DFT results

HSE06+D3 gives carbon disulfide (CS₂) in P4₂/mnm, #136 (+1.5% biaxial strain in the (001) plane) a lattice parameter a of 5.522 Å, a length of lattice vector c of 6.200 Å, a mass density of 1.338 g/cm^3, an average nearest-neighbor distance of 1.542 Å, a shortest C nearest-neighbour distance of 1.542 Å and a maximum first-shell C–neighbour separation r_max of 1.542 Å. Experimentally, unstrained CS2 (Cmce) has a density of 1.554 g/cm³. GGA-PBEsol gives ZnCuAg₃ in Cm, #8 a density of electronic states g(E) within roughly 0.4 eV on either side of the Fermi level of 0.273 states/eV per atom. PET-OMAD-S (machine-learned potential) gives In5GaN2As4 in Cm a formation energy from the elements of 0.04 eV/atom. MS0 gives Ga₅Al₂P₄Sb₃ in R3m, #160 (remark: doubtful: it includes the strain energy of another functional's geometry) a formation energy from the elements of -0.26 eV/atom. HSE06+D3(BJ) predicts that C5H10N2O5 in C2/c (at 1 GPa) (remark: doubtful) has a hole conductivity effective mass (directional harmonic mean) of 8.236 m₀. GW (G0W0@r2SCAN) predicts that AlGa₃S₄I₄ in Cm, #8 has a theoretical band gap E_g of 3.09 eV. HSE06 gives HfNbS₃Te in P3m1, #156 (+1.5% uniaxial strain along [1-100], other dimensions held) a theoretical band gap E_g of 0.00 eV. r²SCAN predicts that Zr2FeRh in P4/mmm has a formation energy from the elements of -0.49 eV/atom. DD-PBE0 predicts that InSbF₆ in C2/m, #12 has a theoretical band gap E_g of 5.84 eV. optPBE-vdW gives Li3AgLu4Se8 in P-3m1 (remark: doubtful) an electron effective mass m* of 0.53 m₀. HISS predicts that RuCoNi₂Si₈ in R-3m, #166 (at 3 GPa) has a density of electronic states g(E) within roughly 0.4 eV on either side of the Fermi level of 0.187 states/eV per atom. HSE12s predicts that NiCo3Ge3Si in R3 (-2.4% biaxial strain in the (10-10) plane) has a theoretical band gap E_g of 0.00 eV. r²SCAN predicts that α-sodium carbonate (-1.5% biaxial strain in the (0001) plane) has a strain energy per atom of 2.426 meV per atom and an avg. in-plane stress (+ = tension) of -2.189 GPa. MACE-MPA-0 (machine-learned potential) predicts that Cu₃BiO₄ in I-42m, #121 has a formation energy from the elements of -0.76 eV/atom. HISS gives DyCsSe₂ in R-3m, #166 (on the lattice of DyTlSe2) a magnetization M of 1.25 μ_B/atom. HSE06 predicts that Rb2PbF2I4 in I4/mmm has an electron effective mass m* of 0.45 m₀. SevenNet-l3i5 (machine-learned potential) predicts that Mg₆TiSe₈ in Fm-3m, #225 has a mean atomic volume of 21.9 Å3/atom. HSE06 gives Mg₂TaO₃ in P-3m1, #164 (remark: doubtful: it includes the strain energy of another functional's geometry) a formation energy from the elements of -2.37 eV/atom. r²SCAN gives argyrodite Li₆PO₅Cl an onset of the high-absorption region (α ≥ 10/μm) of 7.458 eV, a 589 nm reflectivity of 5.916 %, a refractive index at 589 nm of 1.643, an extinction coefficient at 589 nm of 0.000, a refractive index at 193 nm of 1.952 and an extinction coefficient at 193 nm of 0.020. SevenNet-0 (machine-learned potential) predicts that Rh₃CuAl₄ in P4/mmm, #123 has a lowest ω_opt(Γ) (< 0 if imaginary) of 63.83 1/cm. GGA-PBEsol predicts that TiAgNiGa in F-43m, #216 has a K_0 of 154 GPa. WC predicts that BiMoN₃ in Ama2, #40 has a mean atomic volume of 15.6 Å3/atom. MACE-MPA-0 (machine-learned potential) predicts that MgAuSb in P6₃mc, #186 has a K_0 of 50 GPa. GGA-PBEsol gives Cu6GeO8 in Fm-3m (at 6 GPa) a mean atomic volume of 11.8 Å3/atom.